Calculated properties

According to DD-RSH-CAM, germanium on the yttrium site in YAG (YAG) [Ia-3d] has a distance between Ge and its nearest neighbor O in the +1 charge state of 1.92 Å, a Ge off-site displacement, q = +1 of 0.64 Å, a distance between Ge and its nearest neighbor O in the -1 charge state of 2.32 Å and a Ge off-site displacement, q = -1 of 0.02 Å.

According to rev-vdW-DF2, Ru(cyclo[CCHCHCHCH])Cp adsorbed on Al-terminated RuAl(100) (remark: this method missed its lab check) has a formation energy relative to Ru(s), CH4(g) and H2(g) of 10.08 eV.